Computed values

Within DFT (PBEsol), Al$_{2}$BN$_{2}$P (P3m1) is found to have an average DOS within approximately ±0.4 eV of the Fermi level of 0.173 states/eV per atom.